## aqueous cleavage of the Al-O bond of Al(OH)2(H2O)-OSi(OH)3 (a cluster model of a silicate of Al) by oxalic acid, with 3 extra explicit water molecules and 1 M etchant, route where the new group first attaches to the metal
ωB97M-V/SMD//B3LYP-D4 results
remark: this method missed its lab check; includes the metal's uptake of water; the metal may hold too few waters; forms with a further bridge, which can be much lower, were left out
ΔG$_{RC}$ relative to isolated reactants (T = 25 °C): -17.1 kJ mol⁻¹
activation free energy from the separated reactants to the first transition state (Al–O bond formation) at 25 °C: 8.1 kJ mol⁻¹
free energy of intermediate 1 (bond not yet cleaved, new ligand other than water bound to the metal) at 25 °C with respect to the separated reactants: -48.1 kJ mol⁻¹
free energy of the second transition state (formation of the Al–O bond) relative to the isolated reactants at 25 °C: -21.2 kJ mol⁻¹
Gibbs free energy of the second intermediate (bond intact, new non-water ligand on the metal) relative to the separated reactants at 25 °C: -94.5 kJ mol⁻¹
TS3 free energy referenced to the free reactants (H transfer, 25 °C): -49.5 kJ mol⁻¹

## aqueous cleavage of the Si-C bond of Si(OH)3-C≡CH (a cluster model of a low-k film, as made or after a plasma) by water, extra explicit H2O: 3, medium: pure water, mechanism: associative
DLPNO-CCSD(T)/CBS//B3LYP-D4 plus ωB97M-V/SMD solvation results
remark: this method missed its lab check
ΔG$_{RC}$ relative to isolated reactants (T = 25 °C): 12.9 kJ mol⁻¹
ΔG‡(TS1) relative to separated reactants (Si–O formation + 2 H transfers, 25 °C): 95.5 kJ mol⁻¹
ΔG(separated reactants → intermediate adduct) at 25 °C: 86.6 kJ mol⁻¹
ΔG‡ of TS2 for Si–C cleavage with 2 H transfers at 25 °C, measured from the separated reactants: 117.9 kJ mol⁻¹
ΔG of the product complex vs. separated reactants (25 °C): -47.2 kJ mol⁻¹

## Si–O bond cleavage in Si(OSiH$_3$)$_2$(OCH$_3$)-OSiH$_3$ (a cluster model of SiO$_2$) by OH⁻ in aqueous solution, 3 extra explicit H2O, [etchant] = 1 M, associative pathway
ωB97M-V/C-PCM//B3LYP-D4 results
remark: this method missed its lab check
ΔG$_{RC}$ relative to isolated reactants (T = 25 °C): 41.1 kJ mol⁻¹
activation free energy from the separated reactants to the first transition state (Si–O bond formation) at 25 °C: 51.2 kJ mol⁻¹
ΔG(separated reactants → intermediate adduct) at 25 °C: -3.2 kJ mol⁻¹
free energy of the second transition state (Si–O bond breaking) relative to the isolated reactants at 25 °C: 24.6 kJ mol⁻¹
ΔG of the product complex vs. separated reactants (25 °C): -13.3 kJ mol⁻¹

## Ge(OH)$_3$–OGeH$_3$ + H2O (aqueous Ge–O cleavage, GeO$_2$ cluster model), extra explicit H2O: 3, medium: pure water, mechanism: associative
r2SCAN-D4/SMD//B3LYP-D4 results
remark: this method missed its lab check
ΔG$_{RC}$ relative to isolated reactants (T = 25 °C): 9.9 kJ mol⁻¹
Gibbs energy change from the separated reactants to the first intermediate (adduct) at 25 °C: 28.4 kJ mol⁻¹
second-intermediate free energy referenced to the free reactants (adduct, 25 °C): 48.2 kJ mol⁻¹
Int3 adduct free energy vs. free reactants (25 °C): 28.8 kJ mol⁻¹
ΔG(isolated reactants → Ge–O cleavage TS4) at 25 °C: 32.8 kJ mol⁻¹
ΔG of the product complex vs. separated reactants (25 °C): 11.4 kJ mol⁻¹

## the aqueous cleavage of the Si-N bond of Si(NH2)2F-NH2 (a cluster model of silicon nitride) by acid hydrolysis with H3O⁺, 3 further explicit waters, etchant at 1 mol/L, associative path
r2SCAN-D4/SMD//B3LYP-D4 results
remark: this method missed its lab check
ΔG$_{RC}$ relative to isolated reactants (T = 25 °C): -8.6 kJ mol⁻¹
activation free energy from the separated reactants to the first transition state (Si–O bond formation) at 25 °C: 3.4 kJ mol⁻¹
Gibbs energy change from the separated reactants to the first intermediate (adduct) at 25 °C: -30.4 kJ mol⁻¹
second-intermediate free energy referenced to the free reactants (adduct, 25 °C): -30.3 kJ mol⁻¹
Int3 adduct free energy vs. free reactants (25 °C): -27.5 kJ mol⁻¹
ΔG(INT4) vs. separated reactants (adduct, 25 °C): -89.3 kJ mol⁻¹

## Ge–H oxidation reaction of Ge(GeH$_3$)$_2$(OH)-H (a model cluster for germanium) with the HO$_2$⁻ ion in aqueous solution, 3 additional explicit water molecules, 1 M etchant, single-step oxidation
ωB97M-V/SMD//B3LYP-D4 results
remark: this method missed its lab check
ΔG$_{RC}$ relative to isolated reactants (T = 25 °C): 15.0 kJ mol⁻¹
ΔG of the product complex vs. separated reactants (25 °C): -361.9 kJ mol⁻¹

## wet-etch step in which H$_3$PO$_4$ in water breaks the Si-N bond of the SiBN cluster model Si(NH$_2$)$_3$-NHBH$_2$, 3 extra explicit H2O, [etchant] = 1 M, associative pathway
PBE0-D3(BJ)/SMD//B3LYP-D4 results
remark: this method missed its lab check
ΔG$_{RC}$ relative to isolated reactants (T = 25 °C): -20.4 kJ mol⁻¹
ΔG$_{TS1}$ referenced to the separate reactants (Si–O bond making and H transfer, T = 25 °C): 13.6 kJ mol⁻¹
Gibbs energy change from the separated reactants to the first intermediate (adduct) at 25 °C: -78.2 kJ mol⁻¹
relative Gibbs energy of TS2 (hydrogen transfer, 25 °C, separated reactants as zero): 13.9 kJ mol⁻¹
second-intermediate free energy referenced to the free reactants (adduct, 25 °C): 15.5 kJ mol⁻¹
TS3 free energy vs. free reactants (Si-N bond rupture, 25 °C): 20.6 kJ mol⁻¹

## the aqueous cleavage of the Si-N bond of Si(OH)3-NHSiH3 (a cluster model of silicon nitride) by water (helped by NH4⁺), 3 further explicit waters, etchant at 1 mol/L, associative path
ωB97M-V/SMD//B3LYP-D4 results
remark: this method missed its lab check
ΔG$_{RC}$ relative to isolated reactants (T = 25 °C): 21.1 kJ mol⁻¹
ΔG$_{TS1}$ referenced to the separate reactants (Si–O bond making and H transfer, T = 25 °C): 71.1 kJ mol⁻¹
Gibbs energy change from the separated reactants to the first intermediate (adduct) at 25 °C: 61.4 kJ mol⁻¹
Gibbs energy ΔG at 25 °C of transition state 2 (2 hydrogen transfers) referenced to infinitely separated reactants: 64.3 kJ mol⁻¹
second-intermediate free energy referenced to the free reactants (adduct, 25 °C): 27.3 kJ mol⁻¹
TS3 free energy vs. free reactants (Si-N bond rupture, 25 °C): 35.3 kJ mol⁻¹